Calculated properties

We ran PBE+D3(BJ) on a neutral Se-on-W antisite defect (Se<sub>W</sub>) in WNbSe<sub>4</sub> in P-6m2 (24-atom host supercell) and found that its density of states within about 0.4 eV of the Fermi energy is 0.540 states/eV per atom. We ran DFT-PBE on a neutral Ti-on-Se antisite defect (Ti<sub>Se</sub>) (site 7 of 7) in Pt<sub>3</sub>TiSSe<sub>7</sub> in Pm (24-atom host supercell) and found that its density of states within about 0.4 eV of the Fermi energy is 0.293 states/eV per atom. We ran HSEsol on the (0 0 1) surface of ordered Hf<sub>0.75</sub>Ti<sub>0.25</sub>O<sub>2</sub> in Immm (10.0 Å thick layer) and found that its computed direct gap E<sub>g</sub>,dir is 3.262 eV. When a C dopant on a N site (C<sub>N</sub>) (site 2 of 4) in Ti<sub>2</sub>HfN<sub>3</sub> in P2/m (16.7% C substitution) is calculated with DFT-PBE, the unit cell dimension a is 5.360 Å, the unit-cell parameter b is 3.108 Å, the cell length c is 7.575 Å, the doped-site bond distance d<sub>avg</sub>, averaged over the 6 nearest neighbours is 2.203 Å and the ΔV<sub>atom</sub>/V<sub>atom</sub> is 1.081 %. When VGe<sub>3</sub> in Pm-3n is calculated with rSCAN, the density of states within about 0.4 eV of the Fermi energy is 0.504 states/eV per atom, the spin polarization P close to the Fermi level is -5.69 % and the maximum site-projected spin moment is 1.872 μB. We ran PBE+D3(BJ) on a 2D form of ordered Hf<sub>0.25</sub>Zr<sub>0.75</sub>Se<sub>2</sub> in P-3m1 (3-layer) and found that its ionization energy is 5.49 eV. When the (010) surface of ZrTiSi2 in P21/m (7.4 Å film) is calculated with DFT-PBEsol, the average distance from each atom to its closest neighbor is 2.493 Å, the vertical distance between the film's topmost and bottommost nuclei is 5.705 Å and the smallest interatomic separation is 2.370 Å. When the (1 0 0) surface of ordered Ge<sub>0.5</sub>Si<sub>0.5</sub>O<sub>2</sub> in P-42<sub>1</sub>m (8.7 Å thick layer) is calculated with DFT-PBEsol, the electron affinity is 5.60 eV. When a 2D form of PtSnS<sub>4</sub> in C2/m (1-layer-thick film) is calculated with MS2, the ionization energy is 6.36 eV. When the (0 1 0) surface of AlTa in Cmmm (6.3 Å thick layer) is calculated with DFT-r2SCAN, the density of states within about 0.2 eV of the Fermi energy is 0.551 states/eV per atom. When SbAs3 in R-3m is calculated with WC (remark: doubtful: it includes the strain energy of another functional's geometry), the enthalpy of mixing ΔH<sub>mix</sub> with respect to pure R-3m antimony and R-3m arsenic is 24.52 meV atom⁻¹. When a neutral P-on-Ga antisite defect (P<sub>Ga</sub>) in ordered Al<sub>0.75</sub>Ga<sub>0.25</sub>P in P-43m (32-atom simulation cell, with respect to the elemental phases) is calculated with DFT-r2SCAN (remark: doubtful: it includes the strain energy of another functional's geometry), the formation energy is 2.94 eV.